First-principles data

[HSE06+D3] trigonal ordered In0.25Ga0.75Te0.75S0.25 [P3m1], -1% biaxial strain in the (0001) plane (remark: without LO-TO splitting): highest Γ-point phonon frequency = 294 cm^-1
[DFT (PBEsol)] cubic ZnCuSi [F-43m] (remark: without LO-TO splitting): highest Γ-point phonon frequency = 305 cm^-1
[PET-MAD-S 1.6 (machine-learned potential)] rhombohedral KZnSH [R-3m] (remark: without LO-TO splitting): highest Γ-point phonon frequency = 1707 cm^-1
[PET-OMAD-S (machine-learned potential)] layered hexagonal MgMoN2, at 3 GPa (remark: without LO-TO splitting): highest Γ-point phonon frequency = 804 cm^-1
[DFT (PBEsol)] monoclinic Pb2Si3 [C2/m] (remark: without LO-TO splitting): highest Γ-point phonon frequency = 471 cm^-1
[hybrid DFT (HSE06)] hexagonal CrSnO2 [P63/mmc] (remark: without LO-TO splitting): highest Γ-point phonon frequency = 607 cm^-1
[MACE-MPA-0 (machine-learned potential)] Mg2Zr2Zn [I4/mmm] (remark: without LO-TO splitting): highest Γ-point phonon frequency = 218 cm^-1
[DFT (LDA)] cubic LiCu2Si [Fm-3m] (remark: without LO-TO splitting): highest Γ-point phonon frequency = 460 cm^-1